P at the (10-11)[1-210] symmetric tilt grain boundary of hcp Ru, solute concentration at the boundary of 1 atom/0.66 nm² | r²SCAN (remark: only its sign was checked against measurements) | Rice-Wang strengthening energy per solute atom (positive = strengthening, negative = embrittling), solute in its most stable site on either fracture surface -2.22 eV | change in work of separation per unit area (solute at its most stable site on either fracture surface) -0.54 J/m2
amorphous Ga-Zn oxide (Ga:Zn = 5:1), O atom (neighbours Ga at 1.82 Å (which has 4 O), Ga at 1.88 Å (3 O), Zn at 2.18 Å (5 O); 2.97 Å from the defect) at an O vacancy holding one H (charge 0; as H on metal; the missing O was bonded to 3 Ga; nearest metals Ga at 1.5 Å, Ga at 1.8 Å, Ga at 2.1 Å, Ga at 3.2 Å and Ga at 3.7 Å) | LAK on r2SCAN geometries (remark: a learned potential made the glass; this form is never the stable one in HSE06) | s-orbital spin population in the atom's PAW sphere 0.007 electrons | p spin population ρ_p inside the atom's PAW sphere 0.058 electrons
gas-phase reaction [BMeCl2]2 → 2 BMeCl2 | ωB97M(2)//PBE0-D3(BJ) (remark: not checked against measurements; the dimer is a loose pair) | ΔH_diss(298 K) 10.5 kJ mol⁻¹
theta-Al2O3, W diffusing interstitially, path: the lowest for long-range travel along one line, charge +2 | HSE (remark: a rival form or path lies close; the supercell may bias an open shell's anisotropy; not checked against measurements) | lowest principal value of the elastic dipole difference, saddle point minus orientation-averaged ground state (positive = expansive) -12.1 eV | intermediate principal value of the saddle-point elastic dipole tensor relative to the orientation-averaged ground state (positive = expansive) -9.2 eV | largest principal value of the saddle-point elastic dipole tensor relative to the orientationally averaged ground-state dipole tensor (positive for lattice expansion) 9.2 eV